Simulation summary

We ran HSE06 on substitutional lithium on the palladium site (LiPd) in BaPdGa6 [P4/mmm, no. 123] (substituted fraction x = 1/4) and found that its substitution energy E_sub is 1.72 eV.
When substitutional scandium on the zirconium site (ScZr) in ZrRhGa [P-62m, no. 189] (5.56% Sc substitution) is calculated with r2SCAN (remark: doubtful: the cells may differ in a second way, such as a distortion that only some of them made, so their differences needn't come from the stated change), the unit cell dimension a is 7.218 Å, the unit cell dimension c is 3.363 Å, the average of the 13 shortest interatomic distances from the doping site is 2.975 Å and the relative variation of the volume per atom is -0.057 %.
When double perovskite MgLa2TiO6 is calculated with LDA, the computed largest eigenvalue gap in the neighborhood of the Fermi level is 3.168 eV and the computed HOMO-LUMO gap is 3.168 eV.
When a neutral tin vacancy (VSn) (next to 4 S) in ZrSnSe2S2 [P-4, no. 81] (24-site supercell) is calculated with r2SCAN, the average displacement of first-nearest-neighbor atoms away from the defect site is -0.866 Å and the maximum displacement of a host atom from its unrelaxed position is 1.235 Å.
When PbSn2SSe2 [I4/mmm, no. 139] is calculated with PET-OMat-S (machine-learned potential), the Hill-averaged shear modulus G_H is 20.89 GPa, the Hill-averaged Young's modulus is 54.65 GPa, the elastic constant C11 is 77.00 GPa, the elastic constant C12 is 51.82 GPa, the elastic constant C13 is 12.98 GPa and the elastic constant C33 is 117.4 GPa.
We ran r2SCAN on substitutional silver on the palladium site (AgPd) in PdCuZn2 [P4/mmm, no. 123] (substituted fraction x = 1/8) and found that its N(E) within ~0.4 eV of E_F is 0.301 states/eV per atom.
When substitutional antimony on the germanium site (SbGe) in Ba4GeTeI2 [P2/m, no. 10] (substituted fraction x = 1/4) is calculated with r2SCAN, the unit cell dimension a is 8.693 Å, the lattice parameter b is 4.990 Å, the unit cell dimension c is 8.742 Å, the average of the 6 shortest interatomic distances from the doping site is 3.434 Å and the relative variation of the volume per atom is -0.409 %.
When Al6P5As [C2, no. 5] is calculated with rVV10 (remark: doubtful: it includes the strain energy of another functional's geometry), the enthalpy of formation is -0.64 eV atom⁻¹.
We ran HSE06 on the (10-11) surface of Au6Zn8Ga [R-3] (11.9 Å film) (remark: doubtful: the cells may differ in a second way, such as a distortion that only some of them made, so their differences needn't come from the stated change) and found that its N(E) within ~0.2 eV of E_F is 0.232 states/eV per atom.
We ran v2-sregTM on a neutral Cu vacancy in TiAgCu4 [F-43m] (24-atom cell) and found that its N(E) within ~0.4 eV of E_F is 0.603 states/eV per atom.
When the (11-20) surface of CoCu3In6 [P3m1, no. 156] (6.7 Å thick) is calculated with r2SCAN+rVV10, the N(E) within ~0.2 eV of E_F is 0.528 states/eV per atom.
We ran r2SCAN on Cu substituting for Co in Fe6Co2PdNi3 [P2/m] (1 in 4) and found that its N(E) within ~0.4 eV of E_F is 0.708 states/eV per atom, its spin polarization around the Fermi energy is -61.20 %, its total spin moment per cell is 43.24 Bohr magnetons and its maximum local spin moment is 2.909 Bohr magnetons.
We ran r2SCAN+SOC on neutral antisite selenium on the lead sublattice (SePb) in La5Pb3Se [P63/mcm, no. 193] (supercell size: 36 atoms, reference: pure elements) (remark: doubtful: it includes the strain energy of another functional's geometry) and found that its defect formation energy is -1.41 eV.
When Sb substituting for Sn in SnSi6C [P3m1] (1 in 4) is calculated with HSE06, the N(E) within ~0.4 eV of E_F is 0.092 states/eV per atom.
We ran vdW-DF-C09 on W6PdIr [Pm-3, no. 200] and found that its N(E) within ~0.4 eV of E_F is 0.966 states/eV per atom.
We ran PET-OMat-S (machine-learned potential) on the (110) surface of Nb2VMo [F-43m, no. 216] (4.5 Å thick) and found that its surface energy is 2.11 J/m2.
We ran PBEsol on the (100) surface of PdTl2Br2Cl4 [I4/mmm] (6.9 Å film) and found that its ionisation energy is 6.87 eV.
We ran PET-OMat-S (machine-learned potential) on substitutional antimony on the tellurium site (SbTe) (site 2 of 4) in WMoS2Te2 [Pm, no. 6] (substituted fraction x = 1/8) (remark: doubtful: it includes the strain energy of another functional's geometry) and found that its substitution energy E_sub is 0.90 eV.
We ran r2SCAN on substitutional hafnium on the titanium site (Hf(Ti)) in Ti2V2GaS8 [Imm2, no. 44] (substituted fraction x = 1/4) and found that its N(E) within ~0.4 eV of E_F is 0.246 states/eV per atom, its spin polarization around the Fermi energy is 37.58 %, its total spin moment per cell is 9.276 Bohr magnetons and its maximum local spin moment is 1.812 Bohr magnetons.
When P substituting for O (site 1 of 5) in Ba2TiSnO6 [Pmm2] (1 in 24) is calculated with MS-PBEl (remark: doubtful: it includes the strain energy of another functional's geometry), the substitution energy E_sub is 6.95 eV.
When the (10-10) surface of Ni2AuCuSn4 [P-3m1, no. 164] (7.0 Å thick) is calculated with r2SCAN, the surface energy is 1.01 J/m2.
We ran r2SCAN on the (010) surface of RhNbO4 [P2/c, no. 13] (11.4 Å thick) and found that its surface energy is 1.60 J/m2.
We ran r2SCAN on the (0001) surface of TaRh3 [P63/mmc, no. 194] (8.8 Å thick) and found that its surface energy is 2.56 J/m2.
We ran EAM (force field) on the (001) surface of Pt5Pd4 [Immm, no. 71] (5.8 Å thick) and found that its surface energy is 2.13 J/m2.